Computed values

When a neutral Si vacancy (3-fold site) in CaLa2Cu4Si4 (Immm) (33-atom cell) is calculated with r2SCAN+SOC, the density of states within about 0.4 eV of the Fermi level is 0.431 states/eV per atom. When Fe_W in WO3 (tungsten oxide) (#113) (1 in 8) is calculated with HSE06 hybrid DFT (remark: doubtful), the calculated widest gap near the Fermi level is 0.973 eV. As measured, undoped WO3 (P21/c) has a band gap of 2.75 eV. We ran r2SCAN meta-GGA on neutral O_i in LaZnAl intermetallic (#62) (24-atom cell) and found that its density of states within about 0.4 eV of the Fermi level is 0.439 states/eV per atom. When Fe_Co (next to 2 Co, 4 Cr and 6 Hf) in HfCrCo intermetallic (#38) (1 in 12) is calculated with r2SCAN meta-GGA, the density of states within about 0.4 eV of the Fermi level is 1.005 states/eV per atom.